Computed values

Compound & Space group & Case & Functional & Remark & Result \\
\hline
monoclinic Ga$_{2}$O$_{3}$ & - & Fe at the Ga position (Fe$_\text{Ga}$), q = 0, S = 5/2, 6-fold coordinated Ga site with a mean O–Ga distance of 2.00 Å, approximate Cs symmetry & DFT-HSE06 & - & total spin population on the Fe atoms 4.31 electrons; total spin population on the Ga atoms 0.04 electrons; total spin population on the O atoms 0.65 electrons \\
single Ni atom on suspended h-BN monolayer with a tetravacancy centred on one N whose 6 edge atoms are each terminated by one H & - & - & rev-vdW-DF2 on r²SCAN+rVV10 geometries & the same calculation in r2SCAN+rVV10 missed its lab check & saddle-point energy for permeation relative to the free atom -0.40 eV; ΔE$_{TS}$ for passing through the sheet (ref. adatom on pristine sheet) 0.71 eV \\
InGaZnO$_{4}$ (amorphous, quench rate = 270 K/ps) & - & In atom (bonded to 5 O; 2.42 Å from the defect) at interstitial H (charge +1; as a hydroxyl; nearest metals In at 2.4 Å, In at 2.6 Å, Zn at 2.8 Å, Zn at 2.8 Å and Ga at 2.8 Å) & DFT-r2SCAN & such values missed their lab check, which had only other elements; a learned potential made the glass & ¹¹⁵In quadrupolar coupling constant C_Q -252 MHz; electric field gradient asymmetry parameter 0.48 \\
bond scission of adsorbed COOH that gives COH* and O* on ruthenium (0001) & - & - & harmonic transition-state theory on rev-vdW-DF2 & this method missed its lab check on barriers & base-10 logarithm of the forward reaction rate constant in s⁻¹ at 200 °C 1.2; base-10 logarithm of the forward reaction rate constant in s⁻¹ at 300 °C 3.2; base-10 logarithm of the forward reaction rate constant in s⁻¹ at 400 °C 4.7; log10 of the reverse rate constant in s⁻¹ at 300 °C, per site at unit coverages -4.4 \\
Y$_{3}$Cu$_{4}$Ge$_{4}$ & No. 71 & structure optimized with r2SCAN, axes chosen so that c > b > a & DFT-r2SCAN & - & specific Sharvin conductance, (111) plane 0.285 ×10¹⁵ S/m² \\
gas-phase dissociative ionization e⁻ + BMe2(CH2tBu) → BMe(CH2tBu) + CH3⁺ + 2 e⁻ & - & - & PBE0-D3(BJ)//ωB97X-D3(BJ) & not checked against measurements & minimum energy thermochemically required for the reaction at 0 K 14.15 eV \\
aqueous [Ce(SO4)2(H2O)5] & - & distorted capped square antiprismatic, singlet, ligand bound by 4 sulfuryl O; ligand, in any protonation state: sulfate & B3LYP-D4/C-PCM with no outer waters & - & distance from the most positive H to its bonded O atom 0.972 Å; zero point energy E$_{ZP}$ 410.7 kJ/mol; Ce coordination number 9 \\
rutile (TiO$_{2}$) & - & Ga at the Ti position (Ga$_\text{Ti}$), charge -1, atom: Ti with 6 O at 1.90 to 2.05 Å, 3.5 Å from the defect & PBEsol ΔSCF on r²SCAN geometries & such values missed their lab check, which had only other elements & Ti 2p core-level shift (CLS) referenced to the ideal bulk crystal -0.04 eV \\